Crystal & Space group & System & Method & Result \\
\hline
CaZnOTe & P63mc & - & PBEsol+U & hole eff. mass (directional harmonic avg.) 0.311 mₑ \\
monoclinic Ru4CN2O & P2/m, no. 10 & - & PBEsol & E_form 0.52 eV atom⁻¹ \\
tetragonal ordered Ba0.75Ca0.25S & P4/mmm, no. 123 & - & PBEsol & average electron effective mass 0.44 mₑ \\
orthorhombic Sc3Hf2AlRh6 & Immm, no. 71 & ε_biax = -1.2% in the (010) plane & LDA & average DOS within approximately ±0.4 eV of the Fermi level 0.625 states/eV per atom \\